Simulation summary

[HSE06] 4H-carborundum in P63mc, vanadium atom occupying a Si lattice site adjacent to H at an interstitial site, 4H polytype, charge 0, spin 1, on the quasi-cubic site of Si, about Cs symmetry, nucleus: V with 1 H at 1.74 Å and 5 C at 1.97 to 2.54 Å, part of the defect and with the most spin (remark: transition-metal guests' couplings missed their lab check; the orbital term is left out, and may be large): ⁵¹V HFC tensor eigenvalue with the smallest absolute value = -17.8 MHz, intermediate-magnitude principal value of the ⁵¹V hyperfine tensor = -142 MHz, strongest principal component of the vanadium-51 hyperfine coupling = -145 MHz, core-electron contribution to the ⁵¹V Fermi contact coupling = -225 MHz